formula; system; method; remark; result
H-elimination step cyclo[CH(O)CHCHCHCHCH]* → cyclo[CCHCH(O)CHCHCH]* + H* on an Ir(111) slab; -; harmonic transition-state theory on rev-vdW-DF2; this method missed its lab check on barriers; "base-10 logarithm of the forward reaction rate constant in s⁻¹ at 200 °C 4.2; base-10 logarithm of the forward reaction rate constant in s⁻¹ at 300 °C 5.9; base-10 logarithm of the forward reaction rate constant in s⁻¹ at 400 °C 7.0; log10 of the reverse rate constant in s⁻¹ at 300 °C, per site at unit coverages 9.0"
the reaction SiH2Br2* → SiHBr2* + H* on Si-terminated TaSi2(10-12); -; harmonic transition-state theory on rev-vdW-DF2; "this method missed its lab check on barriers; it probably has a faster way to split"; "base-10 logarithm of the forward reaction rate constant in s⁻¹ at 200 °C 13.0; base-10 logarithm of the forward reaction rate constant in s⁻¹ at 300 °C 13.1; base-10 logarithm of the forward reaction rate constant in s⁻¹ at 400 °C 13.1; log10 of the reverse rate constant in s⁻¹ at 300 °C, per site at unit coverages 9.9; log10 of the reaction probability per incident gas molecule at 300 °C 0.0"
the reaction cyclo[C(CHCH3)CHCHCHCH]* → cyclo[C(CCH3)CHCHCHCH]* + H* on Si-terminated CoSi2(111); -; harmonic transition-state theory on RPBE//rev-vdW-DF2; -; "base-10 logarithm of the forward reaction rate constant in s⁻¹ at 200 °C 5.7; base-10 logarithm of the forward reaction rate constant in s⁻¹ at 300 °C 7.0; base-10 logarithm of the forward reaction rate constant in s⁻¹ at 400 °C 7.9; log10 of the reverse rate constant in s⁻¹ at 300 °C, per site at unit coverages 9.7; log10 of the reaction probability per incident gas molecule at 300 °C -10.3"
elementary step *Hf(NH₂)Cl₃ → *Hf(HCl)(NH)Cl₂ on the Hf/N-terminated (100) surface of HfN; -; harmonic transition-state theory on RPBE//rev-vdW-DF2; the program warned about an electronic state; "base-10 logarithm of the forward reaction rate constant in s⁻¹ at 200 °C -14.6; base-10 logarithm of the forward reaction rate constant in s⁻¹ at 300 °C -9.5; base-10 logarithm of the forward reaction rate constant in s⁻¹ at 400 °C -5.9; decadic logarithm of the backward rate coefficient in s⁻¹ at 300 °C 13.1"
C₂H₅* → C₂H₄* + H* on Al/Ni-terminated NiAl(110); -; harmonic transition-state theory on rev-vdW-DF2; this method missed its lab check on barriers; "base-10 logarithm of the forward reaction rate constant in s⁻¹ at 200 °C 5.2; base-10 logarithm of the forward reaction rate constant in s⁻¹ at 300 °C 6.5; base-10 logarithm of the forward reaction rate constant in s⁻¹ at 400 °C 7.3; log10 of the reverse rate constant in s⁻¹ at 300 °C, per site at unit coverages 6.3"
step in which adsorbed TaI₅ and adsorbed AlH₃ react to give adsorbed AlH₃I and adsorbed TaI₄ on Al-terminated Al₃Ta(110); -; harmonic transition-state theory on rev-vdW-DF2; "this method missed its lab check on barriers; further bonds break past the saddle"; "200 °C forward rate constant per site at unit coverages, log10(k/s⁻¹) 7.5; 300 °C forward rate constant per site at unit coverages, log10(k/s⁻¹) 8.3; 400 °C forward rate constant per site at unit coverages, log10(k/s⁻¹) 8.9; log10 of the reverse rate constant in s⁻¹ at 300 °C, per site at unit coverages -2.9"
the reaction Ti(CH3CH(CH2)CH3)I3* + H* → TiI3* + CH3CH(CH3)CH3* on Al-terminated Al3Ti(110); -; harmonic transition-state theory on optB88-vdW//rev-vdW-DF2; "the same calculation in rev-vdW-DF2 missed its lab check on barriers; the path may rise further; only an estimate, as no saddle converged"; "200 °C forward rate constant per site at unit coverages, log10(k/s⁻¹) 5.5; 300 °C forward rate constant per site at unit coverages, log10(k/s⁻¹) 6.9; 400 °C forward rate constant per site at unit coverages, log10(k/s⁻¹) 7.9; log10 of the reverse rate constant in s⁻¹ at 300 °C, per site at unit coverages 0.1"
splitting of Zn(C₂H₅)₂F* into co-products Zn(C₂H₅)F* and C₂H₅* on the (110) face of molybdenum; -; harmonic transition-state theory on rev-vdW-DF2; "this method missed its lab check on barriers; a bond is so stretched that an adsorbate may be little more than its pieces; only an estimate, as no saddle converged"; "base-10 logarithm of the forward reaction rate constant in s⁻¹ at 200 °C 10.6; base-10 logarithm of the forward reaction rate constant in s⁻¹ at 300 °C 10.8; base-10 logarithm of the forward reaction rate constant in s⁻¹ at 400 °C 11.0"
reaction AlCpI2* → AlCpI* + I* on Al/Ir-terminated IrAl(110); -; harmonic transition-state theory on r²SCAN+rVV10//rev-vdW-DF2; "the same calculation in rev-vdW-DF2 missed its lab check on barriers; no saddle was found on the path"; "base-10 logarithm of the forward reaction rate constant in s⁻¹ at 200 °C 10.1; base-10 logarithm of the forward reaction rate constant in s⁻¹ at 300 °C 10.8; base-10 logarithm of the forward reaction rate constant in s⁻¹ at 400 °C 11.2; log10 of the reverse rate constant in s⁻¹ at 300 °C, per site at unit coverages 6.0; log10 of the reaction probability per incident gas molecule at 300 °C 0.0"
Ta(NH₂)(HF)* → Ta(NH₂)* + HF* on the N-terminated ε-TaN(101̄1) surface; -; harmonic transition-state theory on r²SCAN+rVV10//rev-vdW-DF2; "the same calculation in rev-vdW-DF2 missed its lab check on barriers; freeing the products takes more than this barrier; a reactant or product has no intact minimum"; "base-10 logarithm of the forward reaction rate constant in s⁻¹ at 200 °C 9.7; base-10 logarithm of the forward reaction rate constant in s⁻¹ at 300 °C 10.3; base-10 logarithm of the forward reaction rate constant in s⁻¹ at 400 °C 10.7"
IrI₂(ads) → IrI(ads) + I(ads) on Si-terminated IrSi(011) (axes b < a < c); -; harmonic transition-state theory on r²SCAN+rVV10//rev-vdW-DF2; the same calculation in rev-vdW-DF2 missed its lab check on barriers; "base-10 logarithm of the forward reaction rate constant in s⁻¹ at 200 °C 9.2; base-10 logarithm of the forward reaction rate constant in s⁻¹ at 300 °C 9.7; base-10 logarithm of the forward reaction rate constant in s⁻¹ at 400 °C 10.1; log10 of the reverse rate constant in s⁻¹ at 300 °C, per site at unit coverages 10.6"
the reaction CH3CH(CH)NC(CH3)N* → CH3CH(C)NC(CH3)N* + H* on Co(0001); -; harmonic transition-state theory on rev-vdW-DF2; this method missed its lab check on barriers; "base-10 logarithm of the forward reaction rate constant in s⁻¹ at 200 °C 8.7; base-10 logarithm of the forward reaction rate constant in s⁻¹ at 300 °C 9.5; base-10 logarithm of the forward reaction rate constant in s⁻¹ at 400 °C 10.1; log10 of the reverse rate constant in s⁻¹ at 300 °C, per site at unit coverages 7.0"
surface decomposition of AlI₂* to AlI* + I* on the Al termination of θ-CuAl₂(001); -; harmonic transition-state theory on RPBE//rev-vdW-DF2; -; "base-10 logarithm of the forward reaction rate constant in s⁻¹ at 200 °C 9.5; base-10 logarithm of the forward reaction rate constant in s⁻¹ at 300 °C 10.1; base-10 logarithm of the forward reaction rate constant in s⁻¹ at 400 °C 10.4; log10 of the reverse rate constant in s⁻¹ at 300 °C, per site at unit coverages 11.3"
the reaction CHNH* → CNH* + H* on Ru(0001); -; harmonic transition-state theory on optB88-vdW//rev-vdW-DF2; the same calculation in rev-vdW-DF2 missed its lab check on barriers; "base-10 logarithm of the forward reaction rate constant in s⁻¹ at 200 °C 6.5; base-10 logarithm of the forward reaction rate constant in s⁻¹ at 300 °C 7.7; base-10 logarithm of the forward reaction rate constant in s⁻¹ at 400 °C 8.6; log10 of the reverse rate constant in s⁻¹ at 300 °C, per site at unit coverages 6.8"
the reaction SiN(CH3)2* → N(CH3)2* + Si* on Ni/Si-terminated NiSi(111); -; harmonic transition-state theory on optB88-vdW//rev-vdW-DF2; the same calculation in rev-vdW-DF2 missed its lab check on barriers; "base-10 logarithm of the forward reaction rate constant in s⁻¹ at 200 °C 12.2; base-10 logarithm of the forward reaction rate constant in s⁻¹ at 300 °C 12.4; base-10 logarithm of the forward reaction rate constant in s⁻¹ at 400 °C 12.6; log10 of the reverse rate constant in s⁻¹ at 300 °C, per site at unit coverages 6.9"
CH₃CHCH(ads) → CH₂CHCH(ads) + H(ads) on Al-terminated RuAl(100); -; harmonic transition-state theory on optB88-vdW//rev-vdW-DF2; the same calculation in rev-vdW-DF2 missed its lab check on barriers; "base-10 logarithm of the forward reaction rate constant in s⁻¹ at 200 °C -2.6; base-10 logarithm of the forward reaction rate constant in s⁻¹ at 300 °C -0.2; base-10 logarithm of the forward reaction rate constant in s⁻¹ at 400 °C 1.6; log10 of the reverse rate constant in s⁻¹ at 300 °C, per site at unit coverages 1.0"
HCO* → CH* + O* on Rh(111) with 7.9 × 10¹⁴ O atoms/cm² present beforehand; periodic surface cell of 1.01 square nanometres; harmonic transition-state theory on RPBE//rev-vdW-DF2; "the layer rearranges into a higher form than its reference, and a lower one may exist; the search may have missed a lower arrangement of the layer"; "base-10 logarithm of the forward reaction rate constant in s⁻¹ at 200 °C -8.9; base-10 logarithm of the forward reaction rate constant in s⁻¹ at 300 °C -5.2; base-10 logarithm of the forward reaction rate constant in s⁻¹ at 400 °C -2.5; log10 of the reverse rate constant in s⁻¹ at 300 °C, per site at unit coverages 2.8"
the reaction CH3CC* → CH2CC* + H* on Al/Rh-terminated RhAl(110); -; harmonic transition-state theory on r²SCAN+rVV10//rev-vdW-DF2; the same calculation in rev-vdW-DF2 missed its lab check on barriers; "base-10 logarithm of the forward reaction rate constant in s⁻¹ at 200 °C 1.1; base-10 logarithm of the forward reaction rate constant in s⁻¹ at 300 °C 3.1; base-10 logarithm of the forward reaction rate constant in s⁻¹ at 400 °C 4.6; log10 of the reverse rate constant in s⁻¹ at 300 °C, per site at unit coverages 5.7"
chlorine-transfer step Cp2ScCl* + AlH(CH₃)₂* → Cp2Sc* + AlH(CH₃)₂Cl* on Al₃Sc(111) with Al/Sc termination; -; harmonic transition-state theory on optB88-vdW//rev-vdW-DF2; "the same calculation in rev-vdW-DF2 missed its lab check on barriers; the path may rise further; only an estimate, as no saddle converged; further bonds break past the saddle"; "200 °C forward rate constant per site at unit coverages, log10(k/s⁻¹) 5.9; 300 °C forward rate constant per site at unit coverages, log10(k/s⁻¹) 7.1; 400 °C forward rate constant per site at unit coverages, log10(k/s⁻¹) 8.0; log10 of the reverse rate constant in s⁻¹ at 300 °C, per site at unit coverages 8.2"
reaction CH3C(CH2)CH2* → tmm* + H* on Mo/N-terminated β-Mo2N(001); tmm: trimethylenemethane; harmonic transition-state theory on rev-vdW-DF2; this method missed its lab check on barriers; "base-10 logarithm of the forward reaction rate constant in s⁻¹ at 200 °C 11.2; base-10 logarithm of the forward reaction rate constant in s⁻¹ at 300 °C 11.5; base-10 logarithm of the forward reaction rate constant in s⁻¹ at 400 °C 11.6"
splitting of CH₂C(O)CHNC* into co-products CH₂C(CH)O* and CN* on the (111) face of copper; -; harmonic transition-state theory on rev-vdW-DF2; this method missed its lab check on barriers; "base-10 logarithm of the forward reaction rate constant in s⁻¹ at 200 °C 0.8; base-10 logarithm of the forward reaction rate constant in s⁻¹ at 300 °C 3.1; base-10 logarithm of the forward reaction rate constant in s⁻¹ at 400 °C 4.8; log10 of the reverse rate constant in s⁻¹ at 300 °C, per site at unit coverages 5.1"
reaction TiNBr* + H* → TiN* + HBr* on N/Ti-terminated TiN(100); -; harmonic transition-state theory on optB88-vdW//rev-vdW-DF2; "the same calculation in rev-vdW-DF2 missed its lab check on barriers; freeing the products takes more than this barrier; only an estimate, as no saddle converged; a reactant or product has no intact minimum"; "200 °C forward rate constant per site at unit coverages, log10(k/s⁻¹) -10.4; 300 °C forward rate constant per site at unit coverages, log10(k/s⁻¹) -6.4; 400 °C forward rate constant per site at unit coverages, log10(k/s⁻¹) -3.5"
the reaction Al(iPr-amd)(CH3)* → Al(CH3)* + iPr-amd* on Al/Co-terminated CoAl(110); iPr-amd: N,N'-diisopropylacetamidinate; harmonic transition-state theory on r²SCAN+rVV10//rev-vdW-DF2; "the same calculation in rev-vdW-DF2 missed its lab check on barriers; the slab's lower magnetic state isn't used"; "base-10 logarithm of the forward reaction rate constant in s⁻¹ at 200 °C 8.0; base-10 logarithm of the forward reaction rate constant in s⁻¹ at 300 °C 8.5; base-10 logarithm of the forward reaction rate constant in s⁻¹ at 400 °C 8.9; log10 of the reverse rate constant in s⁻¹ at 300 °C, per site at unit coverages 6.4"
the reaction SiI2* → SiI* + I* on Si-terminated Mo3Si(110); -; harmonic transition-state theory on RPBE//rev-vdW-DF2; no saddle, and the path may rise further; "base-10 logarithm of the forward reaction rate constant in s⁻¹ at 200 °C 11.8; base-10 logarithm of the forward reaction rate constant in s⁻¹ at 300 °C 11.9; base-10 logarithm of the forward reaction rate constant in s⁻¹ at 400 °C 12.0; log10 of the reverse rate constant in s⁻¹ at 300 °C, per site at unit coverages 9.5; log10 of the reaction probability per incident gas molecule at 300 °C 0.0"